First-principles data

Calculations on CuIn(101̄0) [P6/mmm] (thickness t = 6.1 Å) with PET-OMAD-S (machine-learned potential) yield a surface energy of 1.09 J/m2.